First-principles data

α-cristobalite SiO2(101) with 4.9 single silanols per nm², reaction O-SiMe2(NMe2)* + NH2 → O-SiMe2(NMeCH2)* + NH3 (hydrogen abstraction by a radical; following O-H* + SiMe2(NMe2)2 → O-SiMe2(NMe2)* + HNMe2; the grafted Si is bonded to one O of the surface), 1.63 nm² cell / RPBE//r2SCAN+rVV10 (remark: not checked against measurements; depends on whether the radical takes a hydrogen bond) / surface reaction barrier from the adsorbed reactant, E_act 0.04 eV / transition-state energy relative to the separated reactants 0.00 eV / energy barrier of the reverse surface reaction, from adsorbed products 0.75 eV / ΔE‡_overall, largest rise from any state to a subsequent one, desorption step included 0.06 eV
otherwise H-terminated Si(001)-(2×1) with nonrebonded SB steps, reaction SiH3* + H* → SiH2* + H2(g) (elimination from an adsorbed fragment; the group's H leaves with the other site's H) at two neighbouring atoms of a step's edge (Si-SiH3 and Si-H), 4.73 nm² surface cell / rev-vdW-DF2//r2SCAN+rVV10 (remark: not checked against measurements) / activation barrier 2.38 eV
beta-Si3N4 (0001) surface bearing 6.0 NH2 and 6.0 NH per nm², etch step (*N)2SiF2 + H(g) → (*N)SiF2• + *NH (H• breaking the Si-N back bond, from the N side; once the site has reacted with 1 HF; the site also has a dative bond to *NH2), 1.50 nm² surface cell / r2SCAN+rVV10 (remark: this method missed its lab check on barriers; semilocal DFT tends to lower or remove radicals' barriers) / forward activation barrier starting from the adsorbed reactant 0.49 eV / transition-state energy relative to the separated reactants 0.41 eV / overall energy barrier (largest energy rise from any state to any later state) 0.49 eV
H-terminated Si0.5Ge0.5(001)-(2×1) apart from the reaction site, reaction Cl* + H* → HCl(g) (recombinative desorption) at neighbouring atoms of two dimers in one row (Si-Cl and Si-H), 2.46 nm² surface cell / r2SCAN+rVV10 (remark: this method missed its lab check on barriers; one random arrangement of the alloy) / activation barrier 3.02 eV / energy barrier of the reverse surface reaction, from adsorbed products 0.09 eV / ΔE‡_overall, largest rise from any state to a subsequent one, desorption step included 3.19 eV